{"formula": "CaIrGa₃", "sg": "I4mm", "case": "neutral Ga-site vacancy (V_Ga) (8-fold site), 25-site supercell, all Δμ = 0 relative to the elemental phases", "xc": "OFR2", "remark": "doubtful: it includes the strain energy of another functional's geometry", "formation enthalpy [eV]": 2.0}
{"formula": "SnGe₂", "sg": "Pmm2", "case": "neutral Ge-site vacancy (V_Ge) (site 4 of 8), 24-atom cell, Sn-rich growth conditions", "xc": "DFT (LDA)", "formation enthalpy [eV]": 2.2}
{"formula": "VWIr₂", "sg": "P4/mmm", "case": "neutral W-site vacancy (v_W), 32-site supercell, all Δμ = 0 relative to the elemental phases", "xc": "DFT (r2SCAN)", "formation enthalpy [eV]": 2.7}
{"formula": "BaSrAg2Sb2", "sg": "P-3m1", "case": "neutral Sb vacancy, 24-atom cell, from the pure elements", "xc": "hybrid DFT (HSE06)", "remark": "doubtful: it includes the strain energy of another functional's geometry", "formation enthalpy [eV]": 3.4}
{"formula": "MnVP₂O₈F₂", "sg": "P1̄", "case": "neutral O interstitial (Oᵢ), 28-site supercell, all Δμ = 0 relative to the elemental phases", "xc": "r2SCAN+rVV10", "remark": "doubtful: it includes the strain energy of another functional's geometry", "formation enthalpy [eV]": 1.9}
{"formula": "Mg₃La₃AuIn₂", "sg": "P31m", "case": "neutral Mg-on-In antisite defect (Mg_In), 27-site supercell, all Δμ = 0 relative to the elemental phases", "xc": "AM05", "remark": "doubtful: it includes the strain energy of another functional's geometry", "formation enthalpy [eV]": 1.3}
{"formula": "Ca₂Ir₂Al₃", "sg": "C2/m", "case": "neutral Ca-on-Al antisite defect (Ca_Al) (next to 2 Al and 4 Ir), 28-site supercell, all Δμ = 0 relative to the elemental phases", "xc": "hybrid DFT (HSE06)", "remark": "doubtful: it includes the strain energy of another functional's geometry", "formation enthalpy [eV]": 2.5}
{"formula": "NiSn2", "sg": "Fm-3m", "case": "neutral Sn vacancy, 24-atom cell, Ni-rich", "xc": "hybrid DFT (HSE06)", "remark": "doubtful: it includes the strain energy of another functional's geometry", "formation enthalpy [eV]": 0.9}
{"formula": "Hf₃Zr₂CN₄", "sg": "C2/m", "case": "neutral C-on-N antisite defect (C_N) (next to 6 Hf), 30-site supercell, all Δμ = 0 relative to the elemental phases", "xc": "MACE-MPA-0 (machine-learned potential)", "formation enthalpy [eV]": 1.1}
{"formula": "Sb₄SeTe₅", "sg": "Cm", "case": "neutral Se-on-Te antisite defect (Se_Te) (site 3 of 5), 30-site supercell, all Δμ = 0 relative to the elemental phases", "xc": "rVV10", "formation enthalpy [eV]": -0.2}
{"formula": "Sc₂Cr₂CSi₂", "sg": "C2/m", "case": "neutral Si-on-C antisite defect (Si_C), 28-site supercell, all Δμ = 0 relative to the elemental phases", "xc": "SevenNet-0 (machine-learned potential)", "formation enthalpy [eV]": 1.6}
{"formula": "Mg2RhAl4Ge2", "sg": "C2/m", "case": "neutral Rh interstitial, 36-atom cell, from the pure elements", "xc": "mBEEF", "remark": "doubtful: it includes the strain energy of another functional's geometry", "formation enthalpy [eV]": -2.0}
{"formula": "HfZr2VTe8", "sg": "P2/m", "case": "neutral Te vacancy (site 2 of 4), 24-atom cell, from the pure elements", "xc": "vdW-DF-C09", "remark": "doubtful: it includes the strain energy of another functional's geometry", "formation enthalpy [eV]": 3.2}
{"formula": "Hf₂Ti₆C₅", "sg": "Cm", "case": "neutral Hf-site vacancy (V_Hf) (3-fold site), 26-site supercell, all Δμ = 0 relative to the elemental phases", "xc": "hybrid DFT (HSE06)", "remark": "doubtful: it includes the strain energy of another functional's geometry", "formation enthalpy [eV]": 4.5}
{"formula": "Zr₄CoAg", "sg": "P4/mmm", "case": "neutral Co interstitial (Coᵢ), 24-site supercell, all Δμ = 0 relative to the elemental phases", "xc": "MACE-MPA-0 (machine-learned potential)", "formation enthalpy [eV]": 0.8}
{"formula": "CrCo₂Zn₂", "sg": "I4/mmm", "case": "neutral Cr-site vacancy (V_Cr), 25-site supercell, all Δμ = 0 relative to the elemental phases", "xc": "vdW-DF-cx", "remark": "doubtful: it includes the strain energy of another functional's geometry", "formation enthalpy [eV]": 2.8}